CH2CHOH adsorbed on Mo(110) was studied in rev-vdW-DF2, where its nearest surface Mo distance from adsorbate C equals 2.17 Å, its nearest surface Mo distance from adsorbate H equals 2.06 Å, its nearest surface Mo distance from adsorbate O equals 2.28 Å, its maximum C-H bond length within the adsorbate equals 1.15 Å, its intra-adsorbate C–C bond length equals 1.50 Å and its C–O bond length in the adsorbate equals 1.47 Å.